Computed values

| Compound | Space group | System | Functional | Remark | Substitution energy [eV] |
|---|---|---|---|---|---|
| Nb1 O8 Sc1 Si2 | I-4m2 | Ga_Si (site 2 of 2), 1/6 substitution | SevenNet-0+D3(BJ) (machine-learned potential) | - | 4.65 |
| GeSi4C4Sn | Cm | Al substituting for Si (site 1 of 4), 1 in 12 | optB86b-vdW | doubtful: it includes the strain energy of another functional's geometry | -0.62 |
| N1 Ti1 | - | Mn_Ti, 1/16 substitution | DFT (PBE) | doubtful: it includes the strain energy of another functional's geometry | 3.22 |
| ordered In0.25Ga0.75S | P3m1 | Cl_S (site 2 of 4), 1/16 substitution | vdW-DF-cx | doubtful: it includes the strain energy of another functional's geometry | 0.45 |
| willemite-II Si3N4 | - | Ce_Si, 1/12 substitution | DFT (PBEsol) | doubtful | 1.44 |
| TaWMoN3 | P3m1 | P substituting for N (next to 3 Mo and 3 Ta), 1 in 12 | DFT (PBEsol) | doubtful: it includes the strain energy of another functional's geometry | 2.25 |
| ordered Ti3In0.5Al0.5C | P4/mmm | Zn_Al, 1/4 substitution | DFT (PBEsol) | - | 0.46 |
| GaAs | P3m1 | Si substituting for Ga, 1 in 18 | DFT (PBEsol) | doubtful | 1.06 |
| scheelite HfGeO4 | - | Sb_Ge, 1/4 substitution | MACE-MPA-0+D3(BJ) (machine-learned potential) | - | 1.68 |
| thortveitite (Sc2Si2O7) | C2/m | Al_Si, 1/6 substitution | SevenNet-0+D3(BJ) (machine-learned potential) | - | 1.79 |
| ordered Mg0.5Hg0.5S | P-4m2 | Zn_Hg, 1/8 substitution | DFT (PBE) | - | -1.30 |
| ordered Hf0.5Ti0.5O2 | Cm | Nb_Ti (6-fold site), 1/8 substitution | MACE-MPA-0+D3(BJ) (machine-learned potential) | - | 0.85 |